Simulation summary

## diamond cubic silicon, C$_{\mathrm{Si}}$–Au$_{\mathrm{Si}}$ complex, charge -1, spin 1, about C3v symmetry, nucleus: Au with 1 C at 2.26 Å and 3 Si at 2.46 to 2.47 Å, part of the defect and with the most spin
PBEsol on HSE06 geometries results
net unpaired spin inside the atomic Voronoi polyhedron: 0.320 electrons

## 4H-SiC in P63mc, interstitial Fe, 4H polytype, charge 0, spin 1, about C3v symmetry, nucleus: Si with 4 C at 1.81 to 1.89 Å, 3.86 Å from the atom with the most spin, mean of 3 alike
HSE06 hybrid DFT results
net unpaired spin inside the atomic Voronoi polyhedron: 0.001 electrons
local s-channel spin population (PAW-sphere projection): 0.003 electrons
PAW-sphere p spin population of the atom: 0.003 electrons
d-orbital spin population in the atom's PAW sphere: -0.001 electrons

## alpha-quartz silicon dioxide, N$_{\mathrm{i}}$ defect, charge -2, spin 1/2, about C1 symmetry, nucleus: Si with 4 O at 1.68 to 1.76 Å and 1 N at 1.73 Å, 1.73 Å from the atom with the most spin
PBEsol on HSE06 geometries results
remark: this charge is never the stable one
net unpaired spin inside the atomic Voronoi polyhedron: 0.002 electrons